Simulation summary

When Zn4S2SeTe (space group P3m1) (+1% uniaxial strain along [0001]) is calculated with HSE06@PBE, the calculated energy gap is 1.03 eV.